First-principles data

triclinic P2N7H12Br [P-1, triclinic] | r²SCAN+rVV10 | compression modulus 17 GPa
monoclinic Ag3RhF6 [C2/m, monoclinic] | r²SCAN | compression modulus 64 GPa
Cr3(PO4)2 [P21/c] | r²SCAN+U | compression modulus 104 GPa
Sc3MgN [P21/m] | r²SCAN | compression modulus 72 GPa
monoclinic Gd2Si2O7 (gadolinium pyrosilicate) [P2_1/c, monoclinic] | r²SCAN | compression modulus 113 GPa
hexagonal SrFe6Ge6 [P6/mmm, hexagonal] | r²SCAN | compression modulus 113 GPa
tetragonal SrGe2P2 [P4_2mc, tetragonal] | r²SCAN | compression modulus 56 GPa
rhombohedral ZrTa2Ir2Ga2 [R-3m, rhombohedral] | r²SCAN | compression modulus 164 GPa
rhombohedral CaGe(BO3)2 [R-3, rhombohedral] | r²SCAN | compression modulus 143 GPa
cubic ZrPdCu4 [F-43m, cubic] | r²SCAN | compression modulus 169 GPa
monoclinic V5O12 [C2, monoclinic] | r²SCAN+U | compression modulus 48 GPa
hexagonal Nd4MnOSe6 [P6_3mc, hexagonal] | r²SCAN | compression modulus 72 GPa
orthorhombic CaRu2GaC [Cmcm, orthorhombic] | r²SCAN | compression modulus 146 GPa
orthorhombic Co2Al [Cmcm, orthorhombic] | r²SCAN | compression modulus 171 GPa
orthorhombic SrSbS3 [Pnma, orthorhombic] | r²SCAN | compression modulus 58 GPa
C14 Laves phase CsNa2 [P6_3/mmc, hexagonal] | r²SCAN | compression modulus 4 GPa